Simulation summary

compound; space group; method; remark; energy of mixing from Nb3VS10 and Ta3VS10 in the Pm structure [meV/atom]
TaNb2VS10; Pm; PET-MAD-S 1.6+D3(BJ) (machine-learned potential); doubtful: the cell and its end members may not have kept one structure; 1.012